First-principles data

1. clean Ru(0001), reaction Ru(EtCp)2 → C14H17Ru* + H* (by C-H scission; Ru(EtCp)2 = bis(ethylcyclopentadienyl)ruthenium) at a full inhibitor layer of bis(dimethylamino)dimethylsilane (bound by SiMe2(NMe2)2 → SiC6H17N2* + ½ H2; 1.9 per nm²), lateral cell area: 1.57 nm²: optB88-vdW//r²SCAN+rVV10 (remark: not checked against measurements; an unconfirmed saddle; the inhibitors move aside, over an unknown barrier) ΔE‡ relative to the separated reactants 0.16 eV, activation barrier from the adsorbed state 1.06 eV, TS energy on the inhibited surface relative to that on the uninhibited surface, each at its best site 1.83 eV
2. amorphous SiCN:H dielectric whose H atomic fraction is 39% (represented by Si<sub>36</sub>N<sub>22</sub>C<sub>28</sub>H<sub>54</sub>), reaction Si-CH3 + NH3 → Si-NH2 + CH4 of one molecule with one Si-CH3 bond, representative scissile bond of 1.87 Å, attacked Si center bearing 1 N and 3 C, departing C bearing 3 H and 1 Si, angled 105°, 113° and 116° from that bond: r²SCAN on r²SCAN+rVV10 geometries (remark: barely checked against measurements; the glass is a bond-switching model; probably about 0.2 eV too low, to judge by coupled cluster on molecules) E(TS) − E(free molecule) − E(empty glass) 2.49 eV, E<sub>a</sub> (from the molecule's lowest state next to the bond) 0.87 eV
3. clean Mo(110), reaction InCp → C5H4In* + H* (by C-H scission; InCp = (cyclopentadienyl)indium), lateral cell area: 1.12 nm²: optB88-vdW//r²SCAN+rVV10 (remark: r2SCAN+rVV10 missed its lab check on barriers; a higher saddle may lie on the way) ΔE‡ relative to the separated reactants -1.82 eV
4. amorphous HfO2 with 6.7 OH per nm², reaction O-H* + Hf(NEtMe)4 → O-Hf(NEtMe)3* + HNEtMe (Hf(NEtMe)4 = tetrakis(ethylmethylamido)hafnium) at a full inhibitor layer of aniline (bound by aniline + OH* → C6H6N* + H2O; 4.2 per nm²), 1.19 nm² cell: optB88-vdW//r²SCAN+rVV10 (remark: not checked against measurements; a surface atom is drawn up, over an unknown barrier; an unconfirmed saddle; one patch of a glass that a learned potential made) ΔE‡ relative to the separated reactants 0.97 eV, TS energy on the inhibited surface relative to that on the uninhibited surface, each at its best site 3.15 eV
5. amorphous SiO<sub>2</sub> surface bearing 4.1 OH groups per nm², reaction O-[C3H9Si]* + HfCl4 → O-HfCl3* + [C3H9Si]Cl at a full inhibitor layer of (dimethylamino)trimethylsilane (bound by SiMe3(NMe2) + H* → SiC3H9* + C2H7N; 2.8 per nm²), lateral cell area: 1.45 nm²: r²SCAN+rVV10 (remark: not checked against measurements; one patch of a glass that a learned potential made; the slab has a lower form) ΔE‡ relative to the separated reactants 0.84 eV, activation barrier from the adsorbed state 1.36 eV, reaction energy from the separated reactants to the adsorbed products -0.89 eV, reaction energy to the fully separated products, referenced to the separated reactants -0.24 eV
6. clean W(110), reaction [C2H6N]* + Hf(NEtMe)4 → NEtMe* + [C2H6N]Hf(NEtMe)3 (Hf(NEtMe)4 = tetrakis(ethylmethylamido)hafnium) at a full inhibitor layer of bis(dimethylamino)dimethylsilane (bound by SiMe2(NMe2)2 → SiC4H12N* + C2H6N*; 1.3 per nm²), lateral cell area: 1.48 nm²: r²SCAN+rVV10 (remark: not checked against measurements; from a constrained structure, not a true saddle) ΔE‡ relative to the separated reactants 2.30 eV, activation barrier from the adsorbed state 3.15 eV
7. vitreous Al<sub>2</sub>O<sub>3</sub>, reaction Al-O + H2 → Al-H + H-O of one molecule with one Al-O bond, bond selected as typical, Al–O distance 1.83 Å, first shell of 5 O for the attacked Al and 3 Al for the leaving O, Al–O–Al angles involving the bond 98°, 107°: r²SCAN on r²SCAN+rVV10 geometries (remark: barely checked against measurements; a learned potential made the glass; probably about 0.2 eV too low, to judge by coupled cluster on molecules; the search is unsure in glasses with a metal) E(TS) − E(free molecule) − E(empty glass) 2.71 eV
8. m-ZrO<sub>2</sub>(-111) hydroxylated with 4.5 bridging OH nm⁻², reaction [C2H3O2]* + MoCl5 → Cl* + [C2H3O2]MoCl4* at a full inhibitor layer of acetic acid (bound by AcOH + OH* → C2H3O2* + H2O; 4.5 per nm²), lateral cell area: 1.33 nm²: rev-vdW-DF2//r²SCAN+rVV10 (remark: not checked against measurements; an unconfirmed saddle; other bonds change too) ΔE‡ relative to the separated reactants 0.18 eV, activation barrier from the adsorbed state 0.79 eV